At the optB88-vdW level, monoclinic ordered WS$_{0.5}$Se$_{1.5}$ in P2/m (+1% (001) biaxial strain) shows a volume of 21.1 A^3/atom.